Relaxed structures from a DFT study of P on W's site in free-standing monolayer 2H-WS2

They can include metastable forms and reference structures, such as a clean host or a free molecule. Learned potentials proposed many of the starting structures, and made any amorphous part.

A slab (PS72W35, charge -2, net moment 1 μB), relaxed in HSE06:
108
Lattice="18.9535 0 0 -9.4768 16.4142 0 0 0 19" pbc="T T F"
S 3.164 1.826 7.939
S 6.323 1.825 7.944
S 9.479 1.824 7.943
S 12.636 1.82 7.945
S -1.581 4.603 7.929
S 1.585 4.584 7.938
S 4.742 4.563 7.944
S 7.901 4.562 7.943
S 11.06 4.56 7.944
S 14.22 4.562 7.946
S -3.158 7.307 7.939
S 0.002 7.31 7.94
S 3.159 7.302 7.94
S 6.319 7.297 7.943
S 9.48 7.298 7.944
S 12.638 7.297 7.943
S -4.727 10.026 7.939
S -1.576 10.033 7.939
S 1.574 10.031 7.939
S 4.727 10.024 7.939
S 7.894 10.032 7.945
S 11.061 10.034 7.945
S -6.28 12.743 7.929
S 6.286 12.746 7.939
S -3.145 12.761 7.94
S -0.002 12.762 7.939
S 3.141 12.756 7.939
S -4.714 15.494 7.938
S -1.574 15.498 7.94
S 1.568 15.495 7.939
S 4.704 15.485 7.939
S 15.799 1.807 7.957
S -0.021 1.885 7.955
S 9.465 12.778 7.957
S -7.855 15.453 7.954
S 7.848 15.474 7.975
P 0.469 0.27 9.499
W 4.745 2.739 9.5
W 7.901 2.737 9.5
W 11.057 2.736 9.5
W 14.219 2.732 9.5
W -1.608 2.806 9.5
W 1.594 2.779 9.5
W -3.154 5.495 9.5
W 0.003 5.494 9.5
W 3.162 5.485 9.5
W 6.321 5.474 9.5
W 9.48 5.473 9.5
W 12.639 5.473 9.5
W -4.733 8.21 9.5
W -1.579 8.216 9.5
W 1.579 8.215 9.5
W 4.735 8.207 9.5
W 7.898 8.208 9.5
W 11.06 8.209 9.5
W -6.295 10.935 9.5
W -3.151 10.939 9.5
W -0.001 10.942 9.5
W 3.147 10.936 9.5
W 6.296 10.93 9.5
W 9.476 10.948 9.5
W -7.85 13.618 9.5
W -4.717 13.67 9.5
W -1.573 13.674 9.5
W 1.568 13.672 9.5
W 4.711 13.662 9.5
W 7.854 13.659 9.5
W -6.273 16.405 9.5
W -3.145 16.41 9.5
W -0.002 16.411 9.5
W 3.137 16.401 9.5
W 6.28 16.386 9.5
S 15.799 1.807 11.043
S -0.021 1.885 11.045
S 9.465 12.778 11.043
S -7.855 15.454 11.045
S 7.848 15.473 11.025
S 3.164 1.826 11.06
S 6.323 1.825 11.056
S 9.479 1.824 11.057
S 12.636 1.82 11.055
S -1.58 4.604 11.071
S 1.585 4.584 11.062
S 4.742 4.563 11.056
S 7.901 4.561 11.057
S 11.06 4.56 11.056
S 14.22 4.562 11.055
S -3.158 7.307 11.061
S 0.002 7.31 11.06
S 3.159 7.302 11.06
S 6.319 7.297 11.057
S 9.479 7.298 11.056
S 12.638 7.297 11.057
S -4.727 10.026 11.061
S -1.576 10.033 11.061
S 1.574 10.031 11.061
S 4.726 10.024 11.061
S 7.894 10.032 11.055
S 11.061 10.034 11.055
S -6.28 12.744 11.071
S 6.286 12.746 11.061
S -3.145 12.761 11.06
S -0.002 12.762 11.061
S 3.141 12.756 11.061
S -4.715 15.494 11.062
S -1.574 15.499 11.06
S 1.568 15.495 11.061
S 4.704 15.485 11.061

A slab (PS72W35, charge +2, net moment 1 μB), relaxed in rev-vdW-DF2:
108
Lattice="19.0394 0 0 -9.5197 16.4886 0 0 0 19" pbc="T T F"
S 0 2.026 7.753
S -1.618 4.678 7.83
S 1.618 4.677 7.831
S 3.192 1.794 7.916
S 6.359 1.819 7.939
S 9.519 1.824 7.94
S 12.68 1.819 7.939
S 15.848 1.793 7.914
S 4.781 4.583 7.912
S 7.939 4.576 7.936
S 11.1 4.576 7.936
S 14.258 4.583 7.912
S 6.357 7.336 7.937
S 9.519 7.328 7.945
S 12.682 7.336 7.937
S -3.191 7.359 7.916
S 0 7.376 7.896
S 3.19 7.359 7.916
S -1.594 10.1 7.936
S 1.594 10.1 7.936
S -4.773 10.089 7.954
S 4.773 10.088 7.954
S 7.938 10.078 7.975
S 11.1 10.078 7.975
S -6.376 12.838 8.002
S -3.183 12.827 7.971
S 0 12.83 7.951
S 3.182 12.827 7.971
S 6.375 12.837 8.002
S 9.519 12.82 8.022
S -4.742 15.54 7.969
S 4.74 15.539 7.968
S -1.586 15.568 7.957
S 1.585 15.567 7.957
S -7.98 15.671 8.168
S 7.978 15.668 8.167
W -1.589 2.842 9.364
W 1.59 2.841 9.366
W 0 5.516 9.436
W 6.353 -0.001 9.537
W 9.519 0.002 9.529
W 12.686 -0.001 9.536
W 7.938 2.744 9.517
W 11.101 2.744 9.517
W 4.759 2.751 9.494
W 14.28 2.75 9.493
W -3.183 5.51 9.472
W 3.182 5.51 9.472
W 6.348 5.498 9.505
W 9.519 5.492 9.517
W 12.691 5.498 9.505
W 4.766 8.245 9.515
W 7.935 8.231 9.531
W 11.104 8.231 9.531
W 14.273 8.245 9.515
W -1.59 8.257 9.493
W 1.59 8.257 9.493
W -3.177 10.988 9.532
W 0 10.994 9.521
W 3.176 10.987 9.532
W -1.581 13.738 9.538
W 1.58 13.738 9.538
W 6.344 10.981 9.554
W 9.519 10.964 9.574
W 12.694 10.982 9.554
W -4.762 13.731 9.567
W 4.761 13.73 9.567
W 7.937 13.683 9.634
W 11.101 13.683 9.634
W -6.259 16.47 9.578
W 6.258 16.469 9.577
P 9.518 15.835 9.864
S 0.001 1.694 10.722
S 3.125 1.882 11.038
S 15.915 1.88 11.036
S -1.563 4.585 11.02
S 1.563 4.586 11.02
S 6.341 1.849 11.093
S 9.52 1.836 11.102
S 12.699 1.849 11.093
S 4.75 4.585 11.067
S 7.929 4.579 11.089
S 11.11 4.579 11.089
S 14.289 4.584 11.067
S -3.165 7.322 11.07
S 0 7.317 11.051
S 3.165 7.322 11.07
S 6.341 7.314 11.097
S 9.519 7.309 11.107
S 12.698 7.314 11.097
S 7.922 10.038 11.131
S 11.117 10.039 11.131
S -4.751 10.055 11.114
S -1.582 10.064 11.095
S 1.581 10.064 11.094
S 4.75 10.054 11.114
S -3.156 12.808 11.122
S 0 12.814 11.113
S 3.155 12.808 11.121
S -1.576 15.575 11.111
S 1.575 15.575 11.111
S 9.52 12.748 11.211
S -6.321 12.781 11.168
S 6.32 12.78 11.168
S -7.813 15.543 11.247
S 7.811 15.542 11.247
S -4.7 15.556 11.156
S 4.699 15.555 11.156

A slab (PS72W35, charge +1, net moment 2 μB), relaxed in rev-vdW-DF2:
108
Lattice="19.0394 0 0 -9.5197 16.4886 0 0 0 19" pbc="T T F"
S 0.001 2.006 7.77
S -1.613 4.665 7.848
S 1.614 4.665 7.848
S 3.203 1.798 7.921
S 6.359 1.82 7.945
S 9.52 1.826 7.945
S 12.681 1.819 7.944
S 15.837 1.797 7.92
S 4.778 4.586 7.92
S 7.939 4.576 7.942
S 11.1 4.576 7.941
S 14.262 4.586 7.918
S 6.355 7.334 7.944
S 12.684 7.334 7.943
S -3.188 7.357 7.921
S 0 7.374 7.902
S 3.188 7.357 7.922
S -1.592 10.098 7.941
S 1.592 10.098 7.941
S 9.52 7.328 7.952
S -4.771 10.088 7.958
S 4.771 10.088 7.958
S 7.938 10.077 7.978
S 11.101 10.077 7.978
S -6.369 12.834 7.997
S -3.182 12.827 7.973
S 0 12.831 7.955
S 3.182 12.827 7.973
S 6.368 12.834 7.997
S 9.52 12.818 8.02
S -4.745 15.545 7.972
S 4.745 15.544 7.971
S -1.584 15.567 7.958
S 1.583 15.567 7.957
S -7.98 15.659 8.159
S 7.981 15.657 8.159
W -1.594 2.817 9.379
W 1.595 2.818 9.38
W 0 5.52 9.446
W 9.52 0.001 9.531
W 7.937 2.745 9.521
W 11.103 2.745 9.52
W 4.763 2.755 9.5
W 14.278 2.755 9.499
W -3.179 5.512 9.479
W 3.18 5.513 9.48
W 6.348 5.496 9.511
W 9.52 5.492 9.521
W 12.691 5.496 9.51
W 4.763 8.246 9.52
W 7.934 8.232 9.535
W 11.106 8.232 9.535
W 14.276 8.246 9.519
W -1.589 8.255 9.498
W 1.589 8.255 9.499
W -3.174 10.988 9.534
W 0 10.996 9.523
W 3.174 10.988 9.534
W -1.582 13.739 9.539
W 1.582 13.739 9.539
W -3.163 16.483 9.538
W 3.163 16.483 9.537
W 6.344 10.983 9.556
W 9.519 10.965 9.574
W 12.695 10.983 9.556
W -4.761 13.731 9.566
W 4.761 13.731 9.566
W 7.928 13.68 9.625
W 11.112 13.68 9.625
W -6.264 16.485 9.578
W 6.264 16.484 9.577
P 9.519 15.831 9.826
S 0 1.67 10.718
S 15.904 1.882 11.049
S -1.563 4.578 11.024
S 1.563 4.579 11.024
S 6.341 1.846 11.096
S 9.52 1.836 11.103
S 12.699 1.845 11.094
S 3.136 1.883 11.05
S 4.75 4.588 11.073
S 7.93 4.578 11.093
S 11.11 4.578 11.093
S 14.29 4.587 11.072
S -3.164 7.322 11.076
S 0 7.32 11.058
S 3.164 7.323 11.077
S 6.339 7.315 11.099
S 9.52 7.311 11.109
S 12.7 7.314 11.099
S 7.922 10.042 11.132
S 11.117 10.042 11.132
S -4.749 10.057 11.114
S -1.581 10.065 11.096
S 1.581 10.065 11.097
S 4.749 10.057 11.115
S -3.157 12.81 11.121
S 0 12.816 11.113
S 3.157 12.81 11.121
S -1.575 15.574 11.113
S 1.575 15.574 11.112
S -6.319 12.783 11.166
S 6.318 12.783 11.166
S 9.519 12.757 11.202
S -7.824 15.544 11.229
S 7.822 15.543 11.23
S -4.705 15.559 11.153
S 4.704 15.559 11.152

A slab (PS72W35, net moment 1 μB), relaxed in rev-vdW-DF2:
108
Lattice="19.0394 0 0 -9.5197 16.4886 0 0 0 19" pbc="T T F"
S -0.007 2.009 7.79
S 15.858 1.793 7.938
S 1.607 4.647 7.883
S 4.774 4.577 7.942
S 14.271 4.582 7.937
S -1.608 4.669 7.875
S -3.187 7.356 7.94
S -0.001 7.372 7.921
S 3.185 7.354 7.935
S 3.189 1.806 7.96
S 6.357 1.82 7.963
S 9.52 1.826 7.959
S 12.685 1.82 7.954
S 7.939 4.575 7.955
S 11.105 4.576 7.954
S 6.354 7.331 7.955
S 9.521 7.328 7.963
S 12.688 7.333 7.957
S -4.769 10.089 7.968
S -1.593 10.094 7.953
S 1.587 10.093 7.951
S 4.764 10.082 7.964
S 7.936 10.077 7.983
S 11.102 10.081 7.985
S -6.36 12.84 8.002
S -3.178 12.825 7.98
S -0.004 12.826 7.964
S 3.169 12.818 7.975
S 6.351 12.822 7.996
S 9.52 12.825 8.018
S -4.729 15.548 7.983
S 4.72 15.534 7.966
S -1.58 15.565 7.968
S 1.576 15.564 7.964
S 7.929 15.615 8.133
S -7.958 15.675 8.156
W -1.567 2.822 9.396
W 1.598 2.818 9.44
W 4.764 2.748 9.526
W 7.938 2.746 9.535
W 11.108 2.744 9.531
W 14.285 2.746 9.51
W -3.177 5.516 9.503
W -0.001 5.526 9.469
W 3.179 5.52 9.5
W 6.35 5.495 9.525
W 9.522 5.492 9.532
W 12.695 5.495 9.524
W -4.763 8.249 9.533
W 4.761 8.245 9.529
W 7.934 8.235 9.542
W 11.107 8.236 9.543
W -1.589 8.257 9.515
W 1.588 8.256 9.513
W -3.173 10.989 9.545
W -0.002 10.994 9.534
W 3.169 10.985 9.541
W -1.581 13.737 9.549
W 1.577 13.735 9.545
W 0 16.486 9.541
W 3.155 16.478 9.542
W -6.344 10.989 9.561
W 6.337 10.979 9.559
W 9.517 10.974 9.575
W -4.75 13.733 9.574
W 4.744 13.724 9.566
W 7.911 13.677 9.616
W 11.114 13.698 9.619
W -6.259 16.472 9.589
W -3.15 16.48 9.552
W 6.244 16.455 9.57
P 9.496 15.873 9.783
S 0.022 1.719 10.788
S 15.921 1.862 11.045
S -1.567 4.585 11.047
S 6.349 1.84 11.113
S 9.524 1.835 11.112
S 12.703 1.839 11.102
S 3.141 1.876 11.08
S 1.576 4.607 11.051
S 4.752 4.589 11.089
S 7.932 4.58 11.106
S 11.113 4.577 11.103
S 14.292 4.578 11.086
S -3.167 7.329 11.094
S 0 7.328 11.077
S 3.167 7.33 11.093
S 6.341 7.317 11.107
S 9.521 7.315 11.115
S 12.699 7.316 11.109
S 7.923 10.048 11.134
S -4.753 10.064 11.123
S -1.583 10.068 11.11
S 1.579 10.066 11.108
S 4.746 10.057 11.121
S 11.114 10.052 11.134
S -3.156 12.809 11.132
S -0.001 12.814 11.122
S 3.15 12.805 11.127
S -1.568 15.569 11.126
S 1.573 15.569 11.121
S -6.322 12.794 11.165
S 6.308 12.781 11.163
S 9.519 12.775 11.193
S 4.689 15.548 11.155
S 7.796 15.537 11.207
S -7.821 15.556 11.21
S -4.692 15.555 11.164

A slab (PS72W35, charge -1), relaxed in rev-vdW-DF2:
108
Lattice="19.0394 0 0 -9.5197 16.4886 0 0 0 19" pbc="T T F"
S 7.808 15.5 7.824
S 12.688 1.838 7.947
S 4.743 10.057 7.942
S 7.935 10.069 7.947
S 3.14 12.805 7.929
S 6.299 12.778 7.898
S 1.562 15.568 7.942
S 4.696 15.555 7.897
S 3.169 1.829 8.01
S 6.341 1.832 7.982
S 9.514 1.833 7.96
S 15.879 1.856 7.951
S -1.583 4.627 7.973
S 1.584 4.584 7.987
S 4.757 4.576 7.982
S 7.932 4.579 7.966
S 11.108 4.584 7.958
S 14.284 4.593 7.962
S -3.171 7.342 7.964
S 0.001 7.335 7.974
S 3.168 7.323 7.966
S 6.345 7.323 7.96
S 9.524 7.327 7.958
S 12.697 7.33 7.963
S -4.747 10.071 7.964
S -1.587 10.076 7.963
S 1.575 10.069 7.954
S 11.12 10.074 7.962
S -6.304 12.805 7.973
S -3.167 12.822 7.974
S -0.013 12.818 7.954
S 9.547 12.823 7.951
S -4.757 15.568 7.987
S -1.593 15.571 7.966
S -0.05 1.818 8.116
S -7.97 15.537 8.115
W 7.889 13.717 9.439
W 6.304 16.461 9.439
W 7.938 2.749 9.543
W 11.107 2.749 9.528
W 14.281 2.746 9.523
W -3.175 5.526 9.545
W 6.35 5.499 9.543
W 9.522 5.498 9.535
W 12.694 5.498 9.535
W -4.756 8.247 9.541
W 4.756 8.244 9.533
W 7.933 8.244 9.528
W 11.109 8.244 9.535
W -1.588 8.254 9.545
W 1.588 8.252 9.542
W -6.322 10.977 9.545
W -3.165 10.987 9.545
W -0.001 10.992 9.535
W 3.163 10.986 9.519
W 6.325 10.979 9.509
W 9.519 10.994 9.523
W -1.579 13.738 9.542
W 1.576 13.735 9.519
W 4.733 13.725 9.481
W -0.002 16.486 9.533
W 3.151 16.477 9.509
W -1.626 2.832 9.571
W 1.61 2.802 9.598
W 4.77 2.754 9.568
W 0.003 5.519 9.563
W 3.174 5.508 9.556
W -7.881 13.664 9.571
W -4.739 13.732 9.563
W -6.287 16.482 9.598
W -3.162 16.484 9.556
P 0.527 0.304 9.716
S 8.029 15.629 10.812
S 6.365 1.834 11.13
S 9.53 1.831 11.109
S 12.693 1.821 11.092
S 15.853 1.785 11.076
S -1.604 4.646 11.149
S 4.771 4.595 11.13
S 7.941 4.585 11.115
S 11.109 4.578 11.107
S 14.278 4.576 11.107
S -3.177 7.346 11.123
S 3.178 7.345 11.121
S 6.35 7.338 11.109
S 9.519 7.332 11.107
S 12.691 7.327 11.112
S 0.003 7.354 11.127
S -4.747 10.064 11.123
S -1.578 10.081 11.121
S 1.59 10.086 11.111
S 4.753 10.081 11.099
S 7.923 10.082 11.091
S 11.102 10.077 11.107
S -6.299 12.777 11.149
S -3.15 12.814 11.127
S 0.009 12.823 11.111
S 3.172 12.823 11.085
S 6.328 12.828 11.057
S 9.472 12.836 11.076
S -1.57 15.569 11.121
S 1.587 15.565 11.099
S 4.753 15.555 11.058
S 3.198 1.847 11.17
S -0.04 1.948 11.176
S 1.597 4.628 11.156
S -7.852 15.48 11.176
S -4.713 15.558 11.157

A slab (PS72W35, charge -2, net moment 1 μB), relaxed in rev-vdW-DF2:
108
Lattice="19.0394 0 0 -9.5197 16.4886 0 0 0 19" pbc="T T F"
S 3.171 1.831 7.926
S 6.348 1.832 7.928
S 9.521 1.831 7.926
S 12.694 1.829 7.927
S 15.873 1.818 7.94
S -0.025 1.909 7.929
S -1.589 4.629 7.91
S 1.589 4.608 7.921
S 4.76 4.582 7.928
S 7.935 4.581 7.926
S 11.109 4.581 7.926
S 14.284 4.582 7.927
S -3.172 7.342 7.921
S 0.001 7.345 7.922
S 3.172 7.336 7.923
S 6.346 7.33 7.926
S 9.522 7.331 7.926
S 12.695 7.329 7.925
S -4.749 10.071 7.921
S -1.583 10.079 7.921
S 1.581 10.078 7.921
S 4.748 10.071 7.921
S 7.93 10.078 7.927
S 11.111 10.079 7.927
S -6.307 12.799 7.91
S -3.159 12.817 7.922
S -0.002 12.82 7.92
S 3.155 12.814 7.92
S 6.316 12.805 7.919
S 9.511 12.835 7.938
S -7.881 15.514 7.93
S -4.734 15.561 7.92
S -1.581 15.568 7.923
S 1.576 15.565 7.921
S 4.727 15.555 7.919
S 7.886 15.545 7.954
P 0.466 0.268 9.501
W 4.762 2.75 9.501
W 7.935 2.749 9.5
W 11.108 2.747 9.499
W 14.284 2.745 9.499
W -1.616 2.826 9.5
W 1.595 2.796 9.501
W -3.169 5.521 9.499
W 0.001 5.522 9.5
W 3.175 5.512 9.501
W 6.348 5.498 9.5
W 9.522 5.498 9.499
W 12.697 5.498 9.499
W -4.755 8.247 9.499
W 4.755 8.245 9.499
W 7.933 8.246 9.499
W 11.11 8.246 9.499
W -1.586 8.255 9.5
W 1.586 8.254 9.5
W -6.324 10.984 9.499
W -3.165 10.988 9.5
W -0.001 10.992 9.499
W 3.162 10.986 9.499
W 6.325 10.981 9.499
W 9.519 10.997 9.499
W -7.884 13.676 9.5
W -4.738 13.729 9.5
W -1.58 13.735 9.5
W 1.575 13.734 9.499
W 4.732 13.725 9.498
W 7.892 13.724 9.499
W -6.3 16.472 9.501
W -3.159 16.482 9.5
W -0.001 16.485 9.499
W 3.153 16.475 9.499
W 6.311 16.458 9.499
S 7.886 15.546 11.043
S 3.171 1.831 11.076
S 6.349 1.832 11.073
S 9.522 1.831 11.073
S 12.694 1.829 11.071
S 15.873 1.817 11.059
S -0.026 1.909 11.072
S -1.59 4.629 11.09
S 1.589 4.609 11.081
S 4.761 4.583 11.073
S 7.936 4.582 11.073
S 11.11 4.58 11.072
S 14.284 4.582 11.071
S -3.173 7.342 11.078
S 0.001 7.346 11.078
S 3.172 7.337 11.077
S 6.347 7.33 11.073
S 9.522 7.331 11.072
S 12.695 7.329 11.073
S -4.749 10.071 11.078
S -1.583 10.079 11.078
S 1.581 10.078 11.078
S 4.748 10.071 11.077
S 7.93 10.079 11.071
S 11.11 10.079 11.071
S -6.308 12.798 11.089
S -3.158 12.817 11.078
S -0.001 12.82 11.078
S 3.156 12.814 11.077
S 6.315 12.806 11.077
S 9.51 12.835 11.06
S -7.882 15.514 11.071
S -4.734 15.561 11.081
S -1.58 15.568 11.077
S 1.576 15.565 11.077
S 4.727 15.555 11.078
